First-principles data

Within r2SCAN molecular dynamics, a primary Sb recoil in GaSb (space group F-43m) (4-fold coordinated by Ga, 144 atoms in the cell, 0 K, knock-on direction ≈3° from [100] and 52° from an outward bond vector, Ga atom 4.7 Å ahead and 2.0 Å off that line, one run with recoil energy 13.1 eV) is found to have a PKA kinetic energy at t = 76.92 fs of 4.36 eV, a PKA kinetic energy at t = 119.6 fs of 1.18 eV, a PKA kinetic energy at t = 172.1 fs of 0.09 eV, a PKA kinetic energy at t = 254.6 fs of 0.20 eV, a PKA kinetic energy at t = 382.1 fs of 0.26 eV and a PKA kinetic energy at t = 574.06 fs of 1.99 eV. Within rev-vdW-DF2, the band of the O-H stretch of OH bonded to Ga and Si (one mode per cell) at the reacting site after the step Ga-O-H* + HfCl4 → Ga-O-HfCl3* + HCl (earlier: GaMe3 binds at O-H and loses Me as CH4, then H2O replaces the grafted group's Me with OH, releasing CH4 (twice)) on OH-terminated α-cristobalite SiO2(101) with 4.9 single Si-OH groups per nm² (cell area 1.6 nm²) (remark: not checked against measurements; the product may have lower forms) is found to have an absolute IR intensity A per cell (E-field perpendicular to the surface) of 20 km/mol. Within one-shot HSE06 on r2SCAN+rVV10 orbitals and geometries, a free-standing (001) film of 6 cation layers cut from antipolar orthorhombic (Pbca) Hf0.5Zr0.5O2 (indexed on a 10.0 × 5.2 × 5.1 Å cell, Hf and Zr in alternate planes, bare, doped with 2 Y for Hf and 1 O vacancy per 53 Å² cell, dopants in the outermost cation layer) (remark: not checked against measurements; includes a lasting rearrangement of the host) is found to have a dopant solution energy (bixbyite Y2O3 consumed, monoclinic HfO2 formed) of -0.292 eV per Y. An In atom (bonded to 5 O; 3.19 Å from the defect) at an O vacancy (charge +2; the missing O was bonded to 2 In, 1 Ga and 1 Zn; nearest metals Ga at 2.1 Å, Zn at 2.4 Å, In at 2.4 Å, In at 2.7 Å and Ga at 3.0 Å) in amorphous InGaZnO_x (In/Ga/Zn molar ratio 2/1/2) was studied in r²SCAN (remark: such values missed their lab check, which had only other elements; a learned potential made the glass; includes a lasting rearrangement of the glass; the sign means little, as η is near 1), where its ¹¹⁵In C_Q equals 178 MHz and its η_Q equals 0.91. CF2 on hydroxyl-covered α-Al2O3 (1-102) with μ1-OH and bridging OH densities of 4.1 and 4.1 nm⁻², respectively (coverage 0.82 per nm², reacted: split into CF (on Al and O) and F (on Al), 1 C-F bond opened) was studied in HSE06-D3//r2SCAN+rVV10 (remark: not checked against measurements; other products may be lower), where its energy change on reactive adsorption of the gas-phase molecule (negative if exothermic) equals -3.72 eV. The reaction N-H* + Ti(OiPr)4 → N-Ti(OiPr)3* + iPrOH (first ligand exchange) on AlN (10-10) facet with one Al–NH2 bond per top Al and one N–H bond per top N (0.93 nm² supercell) was studied in HSE06-D3(BJ)//r2SCAN+rVV10 (remark: not checked against measurements), where its E(pre-reaction complex) − E(surface) − E(gas-phase reactant) equals -1.31 eV, its overall reaction energy ΔE (isolated reactants → isolated products) equals -0.24 eV, its reaction energy ΔE at the best site sampled, with reactants and products at infinite separation equals -0.45 eV, its relative energy of the adsorbed product state before desorption (separated reactants = 0) equals -0.72 eV and its desorption energy of the gas-phase product equals 0.48 eV. one H sitting in an O vacancy of amorphous In-W oxide having In:W = 5:1 was studied in HISS (remark: a learned potential made the glass; not checked against measurements), where its σ over sites of the H insertion energy per atom, from H2 gas into the vacancy, empty charge state 0, filled charge state +1, E_F = CBM equals 1.02 eV. Ga at the Cu(111)/β-Si3N4(0001) coincidence interface (1 solute per 0.50 nm², 9:1 surface unit cell match, twist angle 0°, Si3N4 strain -0.3% and -0.3%) was studied in GGA-PBEsol (remark: the same calculation in r2SCAN missed its lab check; an idealized interface, with no sites tried inside the Si3N4; the fracture surfaces are metastable; the conductor would break within itself first), where its change in Griffith work of interfacial separation per solute atom (Rice-Wang, negative if embrittling), solute on the copper fracture surface equals -0.38 eV. Ge on Ta's site in TaN (space group P-62m) (the lowest of the inequivalent sites) was studied in optB86b-vdW on r2SCAN geometries (remark: not checked against measurements; may not be converged with the cell's size), where its defect formation energy of dissolved Ge, chemical potentials fixed by bulk Ge and bulk Ta equals 3.42 eV. A Fe interstitial in galena (PbS) was studied in r2SCAN+rVV10 with HSE06 band edges (remark: a lower state may be missing; a charge may not be stable; a further charge may be stable; this method missed its lab check), where its maximum stable charge state, q_max equals 3 e. The reaction ZrH* + F* + H2(g) → ZrH2* + HF(g) at a top Zr atom (originally bonded to 6 F; already out on the surface, 6.4 Å from its lattice site) on fluorinated monoclinic ZrO2(-111) surface at a F coverage of 18.0 nm⁻² (restructured surface, 1.33 nm² supercell) was studied in RPBE//r2SCAN+rVV10 (remark: not checked against measurements; includes a rearrangement of the surface; the surface has many rebuilt forms, and lower ones may exist; the surface is metastable, as it has a lower form), where its ligand-uptake reaction energy equals 1.38 eV. the reaction Ru(chd)(CO)3* → Ru(cyclo[CH2CHCHCHCHCH])(CO)3* + H* on Ru(10-15) precovered with 1.2 chd per nm² (1.69 nm² cell, chd: 1,3-cyclohexadiene) was studied in optB88-vdW//rev-vdW-DF2 (remark: the same calculation in rev-vdW-DF2 missed its lab check on clean surfaces' barriers; an adsorbed state may be short-lived; no saddle, as the path falls straight to the products), where its peak energy of the proposed reaction pathway with respect to the adsorbed reactant equals 0.34 eV. Within r²SCAN, Mg on Al's site next to a vacancy of O in rhombohedral LaAlO3 (space group R-3c) (in its lowest form at each charge) (remark: rough, as the host's stress is far from linear; the supercell may bias an open shell's anisotropy; not checked against measurements) is found to have a slope of the defect formation energy versus biaxial strain in the (001) plane (tensile positive) for charge state 0 of -93 meV/%, a strain derivative of the defect formation energy for uniaxial stress along [100] (tensile strain positive), charge state 0, minimum over defect orientations of -51 meV/% and a dE_f/dε for uniaxial stress ∥ [100] (ε > 0 in tension, q = 0, max. over orientations) of 1 meV/%. Within r2SCAN+rVV10, one Kr atom in amorphous phase of Zr2Al2O7 (remark: not checked against measurements; a learned potential made the glass) is found to have a ΔE_sol (free gas → lowest-energy site, negative if exothermic, median over 5 cells) of 1.93 eV and a solution energy E_sol including ZPE at the lowest-energy site (vs. the free gas, negative = bound, median of 5 cells) of 1.96 eV. C on Si's site near the interface of SiO2 on the polar faces of 4H-SiC (model 3) (1.7 Å into the amorphous SiO2 from interface 1, the Si face, (0001), of 4H-SiC against SiO2, at a site bonded to 4 O) was studied in TASK (remark: one site in one model; a metastable level in HSE06; the same calculation in HSE06 missed its lab check), where its defect level (-1/-2) above E_V of 4H-SiC equals 1.24 eV. Within HSE, an O atom (bonded to 2 Si at 1.62 Å with an angle of 127°; 2.2 Å from the defect's centre; 5.3 Å into the amorphous SiO2 from the interface) at a Si dangling bond (backed by three O) with added Cl (charge 0; 4.6 Å into the amorphous SiO2 from the interface) in a stack of SiO2/Si(110) (remark: one small model of the interface) is found to have an O IAO charge (ground state) of -0.91 e.